magnesite (MgCO3) (space group #167), -1% (0001) biaxial strain | GGA-PBEsol | strain normal to the (0001) plane: 0.834 %
rhombohedral Al4C3 (space group #166), -0.5% (0001) biaxial strain | GGA-PBEsol | strain normal to the (0001) plane: 0.148 %
Ta2NbN3 (space group #155), +2.4% (0001) biaxial strain | r²SCAN | strain normal to the (0001) plane: -0.772 %
α-B6O, -3% (0001) biaxial strain | GGA-PBEsol | strain normal to the (0001) plane: 0.765 %